AgCu (space group #221); PBEsol; mean density of states in a window of roughly ±0.2 eV centred on EF: 0.286 states/eV per atom; mean Fermi velocity ⟨vF⟩: 12.57 10⁵ m/s; elastic constant C11: 136.5 GPa; elastic constant C12: 138.4 GPa; elastic constant C44: 82.11 GPa
Al5Ge3 (space group #1); MS-PBEl; mean density of states in a window of roughly ±0.2 eV centred on EF: 0.258 states/eV per atom
Mn3Rh (space group #221); PBEsol; mean density of states in a window of roughly ±0.2 eV centred on EF: 1.460 states/eV per atom; mean Fermi velocity ⟨vF⟩: 3.126 10⁵ m/s
CsWBr6 (space group #166), +3% (0001) biaxial strain; r2SCAN+SOC; mean density of states in a window of roughly ±0.2 eV centred on EF: 1.115 states/eV per atom; E(ε) − E(0): 3.668 meV atom⁻¹; average in-plane stress (tensile positive): 0.457 GPa
TaO (space group P4/nmm), +2.4% uniaxial strain along [001], other dimensions held; optPBE-vdW; mean density of states in a window of roughly ±0.2 eV centred on EF: 0.689 states/eV per atom; mean Fermi velocity ⟨vF⟩: 3.735 10⁵ m/s
MgScInGa (space group #47); HSE06; mean density of states in a window of roughly ±0.2 eV centred on EF: 0.248 states/eV per atom; mean Fermi velocity ⟨vF⟩: 9.109 10⁵ m/s; Voigt–Reuss–Hill shear modulus: 50.64 GPa; aggregate Young's modulus Y (VRH): 121.3 GPa; Poisson's ratio from the Hill-averaged bulk and shear moduli: 0.198; speed of sound (longitudinal, polycrystalline): 5.058 km/s
Ti2CrFe (space group #225); WC; mean density of states in a window of roughly ±0.2 eV centred on EF: 1.022 states/eV per atom; mean Fermi velocity ⟨vF⟩: 3.196 10⁵ m/s; spin polarisation near the Fermi level: -74.50 %; maximum atom-resolved spin moment: 1.706 μ_B
InAs (space group #129); r2SCAN+D3(BJ) (remark: doubtful); mean density of states in a window of roughly ±0.2 eV centred on EF: 0.253 states/eV per atom; mean Fermi velocity ⟨vF⟩: 3.947 10⁵ m/s
YScTi (space group I4mm), on the lattice of YScZr; rVV10; mean density of states in a window of roughly ±0.2 eV centred on EF: 1.832 states/eV per atom; mean Fermi velocity ⟨vF⟩: 1.920 10⁵ m/s
SrMg2Pt (space group #160); WC; mean density of states in a window of roughly ±0.2 eV centred on EF: 0.541 states/eV per atom; mean Fermi velocity ⟨vF⟩: 5.938 10⁵ m/s
B20 NiSi, ε = +2.4% along [111], all other strain components zero; HSE06; mean density of states in a window of roughly ±0.2 eV centred on EF: 0.251 states/eV per atom; E(ε) − E(0): 5.893 meV atom⁻¹; stress along the uniaxial loading direction (positive for tension): 6.600 GPa
Rh2ZnIn (space group #123), +2% (110) biaxial strain; SCAN; mean density of states in a window of roughly ±0.2 eV centred on EF: 0.320 states/eV per atom; mean Fermi velocity ⟨vF⟩: 6.399 10⁵ m/s
Mg2Si (space group P4/nmm); LAK; mean density of states in a window of roughly ±0.2 eV centred on EF: 0.242 states/eV per atom
WIr2Si2 (space group #164); vdW-DF-cx; mean density of states in a window of roughly ±0.2 eV centred on EF: 0.720 states/eV per atom
Ge3C (space group P3m1), -2.4% biaxial strain in the (10-10) plane, other dimensions held; r2SCAN; mean density of states in a window of roughly ±0.2 eV centred on EF: 0.140 states/eV per atom; direction-averaged ωp: 2.457 eV; E(ε) − E(0): 17.04 meV atom⁻¹; average in-plane stress (tensile positive): -6.979 GPa; mean Fermi velocity ⟨vF⟩: 4.130 10⁵ m/s
Pd2AuIn3 (space group #164); rev-vdW-DF2; mean density of states in a window of roughly ±0.2 eV centred on EF: 0.268 states/eV per atom
Ca3GaO (space group #221), -1.6% (001) biaxial strain; WC; mean density of states in a window of roughly ±0.2 eV centred on EF: 0.708 states/eV per atom
Ti4ZrN4 (space group #87); LDA; mean density of states in a window of roughly ±0.2 eV centred on EF: 0.485 states/eV per atom
PtRh2Al4 (space group Cmmm); HSE06; mean density of states in a window of roughly ±0.2 eV centred on EF: 0.248 states/eV per atom
Li5AgCu4 (space group #65); r2SCAN+rVV10; mean density of states in a window of roughly ±0.2 eV centred on EF: 0.299 states/eV per atom
Ir7In (space group #225); TM; mean density of states in a window of roughly ±0.2 eV centred on EF: 0.738 states/eV per atom
HfNbN2 (space group Pmmn); PBEsol; mean density of states in a window of roughly ±0.2 eV centred on EF: 0.375 states/eV per atom
Mn2FeSn (space group F-43m); PBEsol (remark: doubtful); mean density of states in a window of roughly ±0.2 eV centred on EF: 0.468 states/eV per atom; mean Fermi velocity ⟨vF⟩: 1.612 10⁵ m/s; spin polarisation near the Fermi level: 85.99 %; Voigt–Reuss–Hill shear modulus: 82.90 GPa; aggregate Young's modulus Y (VRH): 211.1 GPa; elastic constant C11: 213.2 GPa
LaYNi4In2 (space group #187); PBEsol; mean density of states in a window of roughly ±0.2 eV centred on EF: 0.613 states/eV per atom; Voigt–Reuss–Hill shear modulus: 34.00 GPa; aggregate Young's modulus Y (VRH): 89.89 GPa; elastic constant C11: 157.2 GPa; elastic constant C12: 95.94 GPa; elastic constant C13: 54.21 GPa